Calculated properties

RPBE predicts that Mg solute at the Σ5 (210)[001] STGB in bcc W (1.11 solute atoms per nm²) (remark: the same calculation in r2SCAN missed its lab check) has a lowest segregation energy E_seg,min with respect to the most stable solute site in bulk W (negative if bound) of -0.80 eV.